Simulation summary

Crystal & Symmetry & Case & Method & Atomic volume [Å^3/atom] \\
\hline
MoN4Ti2V & Cm & under biaxial strain of +2.4% in the (010) plane & GFN1-xTB (tight binding) & 9 \\